compound & functional & remark & result \\
\hline
the Σ3 (44-5)/(-2-27)[1-10] asymmetric tilt grain boundary in fcc Rh & LAK + Landauer transport & the same calculation in r2SCAN missed its lab check & specific resistance 0.398 fΩ m²; mean electron reflection probability for incidence from the (44-5) grain 46.4 %; mean electron reflection probability for incidence from the (-2-27) grain 49.6 %; areal Landauer conductance 1.204 ×10¹⁵ S/m² \\
Σ3 (33-1)/(1 1 13)[1-10] asymmetric tilt grain boundary in fcc Ir & LAK + Landauer transport & the same calculation in r2SCAN missed its lab check & specific resistance 0.417 fΩ m²; mean electron reflection probability for incidence from the (33-1) grain 44.6 %; mean electron reflection probability for incidence from the (1 1 13) grain 45.6 %; areal Landauer conductance 1.082 ×10¹⁵ S/m² \\